Calculated properties

According to MACE-MPA-0 (machine-learned potential), the Nb-V-Mo compound Nb8V2Mo [C2/m] has a lowest zone-center optical phonon frequency (negative if imaginary) of 97.58 cm^-1.

According to PET-OMat-S (machine-learned potential), Cd4HgSe2Te3 [R3m] has a lowest zone-center optical phonon frequency (negative if imaginary) of 18.75 cm^-1.

According to GGA-PBEsol, the Mg-Ag-In compound Mg4AgIn5 [P4/mmm] has a lowest zone-center optical phonon frequency (negative if imaginary) of 21.06 cm^-1.

At the GGA-PBEsol level, the Rh-Co-Ni-Al compound RhCoNiAl3 [P4mm] shows a lowest zone-center optical phonon frequency (negative if imaginary) of 137.3 cm^-1.

According to MACE-MPA-0 (machine-learned potential), the Ti-Ni compound TiNi4 [I4/m] has a lowest zone-center optical phonon frequency (negative if imaginary) of 149.6 cm^-1.

At the PET-OMat-S (machine-learned potential) level, TiZnGa [P-6m2] shows a lowest zone-center optical phonon frequency (negative if imaginary) of 77.31 cm^-1.

According to PET-OMat-S (machine-learned potential), IrPt4Ni5 [P4/mmm] has a lowest zone-center optical phonon frequency (negative if imaginary) of 45.52 cm^-1.

At the SevenNet-l3i5 (machine-learned potential) level, the Mn-Ga-Al compound Mn4GaAl [Cmmm] (remark: doubtful: it relaxed to a cell whose proportions differ from the given one's by over 8%) shows a lowest zone-center optical phonon frequency (negative if imaginary) of 99.02 cm^-1.

At the GGA-PBEsol level, the indium aluminum telluride InAlTe3 [Cc] shows a lowest zone-center optical phonon frequency (negative if imaginary) of 34.69 cm^-1.

According to GGA-PBEsol, Cd2GeSe4 [I-42m] has a lowest zone-center optical phonon frequency (negative if imaginary) of 51.82 cm^-1.

At the PET-OMat-S (machine-learned potential) level, the Ta-W-Mo compound TaWMo4 [Cmmm] shows a lowest zone-center optical phonon frequency (negative if imaginary) of 138.8 cm^-1.

At the GGA-PBEsol level, Au3In2Bi2 [C2/m] shows a lowest zone-center optical phonon frequency (negative if imaginary) of 14.35 cm^-1.

According to GGA-PBEsol, NaRuBi2O6 [P21/c] (remark: not the ground state) has a lowest zone-center optical phonon frequency (negative if imaginary) of 59.19 cm^-1.

At the MACE-MPA-0 (machine-learned potential) level, the titanium molybdenum carbide Ti4MoC4 [I4/m] shows a lowest zone-center optical phonon frequency (negative if imaginary) of 155.9 cm^-1.

At the SevenNet-0 (machine-learned potential) level, RbLiSnCl6 [P312] shows a lowest zone-center optical phonon frequency (negative if imaginary) of 49.56 cm^-1.

According to PET-OMat-S (machine-learned potential), FeCoPt4Ni4 [P4mm] has a lowest zone-center optical phonon frequency (negative if imaginary) of 44.83 cm^-1.

At the GGA-PBEsol level, Pb3Sn3SeTe5 [P2/m] shows a lowest zone-center optical phonon frequency (negative if imaginary) of -43.09 cm^-1.

At the GGA-PBEsol level, the molybdenum aluminum carbide Mo2AlC [R3m] shows a lowest zone-center optical phonon frequency (negative if imaginary) of 175.6 cm^-1.

At the GGA-PBEsol level, the gold germanide Au12Ge [Im-3] shows a lowest zone-center optical phonon frequency (negative if imaginary) of 32.09 cm^-1.

According to PET-OMat-S (machine-learned potential), the tungsten molybdenum carbide W3MoC4 [Imm2] has a lowest zone-center optical phonon frequency (negative if imaginary) of 170.3 cm^-1.

At the SevenNet-0 (machine-learned potential) level, CaPt2In [P63/mmc] shows a lowest zone-center optical phonon frequency (negative if imaginary) of 38.05 cm^-1.

According to rVV10, the gold thallium bromide AuTlBr4 [C2/m] has a lowest zone-center optical phonon frequency (negative if imaginary) of 34.94 cm^-1.

According to GGA-PBEsol, Sc4FeGa [C2/c] has a lowest zone-center optical phonon frequency (negative if imaginary) of 79.00 cm^-1.

According to EAM (force field), the Pt-Pd-Cu compound Pt2PdCu3 [P4/mmm] has a lowest zone-center optical phonon frequency (negative if imaginary) of 61.19 cm^-1.

At the PET-MAD-S 1.6 (machine-learned potential) level, the francium scandium indium chloride Fr2ScInCl6 [Fm-3m] shows a lowest zone-center optical phonon frequency (negative if imaginary) of 25.84 cm^-1.

According to PET-MAD-S 1.6 (machine-learned potential), the magnesium zirconium nitride MgZr2N3 [Pnma] has a lowest zone-center optical phonon frequency (negative if imaginary) of 112.3 cm^-1.

At the r²SCAN level, the barium scandium gold sulfide BaScAuS3 [Cmcm] shows a lowest zone-center optical phonon frequency (negative if imaginary) of -45.23 cm^-1.

According to PET-OMat-S (machine-learned potential), the Cr-Mn-Al compound CrMnAl2 [P4mm] has a lowest zone-center optical phonon frequency (negative if imaginary) of 229.7 cm^-1.

At the PET-OMat-S (machine-learned potential) level, the Ti-Ru-Al compound TiRu3Al2 [P-3m1] shows a lowest zone-center optical phonon frequency (negative if imaginary) of 148.3 cm^-1.

At the MACE-MPA-0 (machine-learned potential) level, In5P4Sb [Imm2] shows a lowest zone-center optical phonon frequency (negative if imaginary) of 42.68 cm^-1.

According to PET-OMat-S (machine-learned potential), the calcium rhodium antimonide CaRhSb2 [P4/nmm] has a lowest zone-center optical phonon frequency (negative if imaginary) of 13.45 cm^-1.

At the PET-OMat-S (machine-learned potential) level, the Zr-Ru-Pd compound Zr2RuPd [P4/mmm] shows a lowest zone-center optical phonon frequency (negative if imaginary) of 92.43 cm^-1.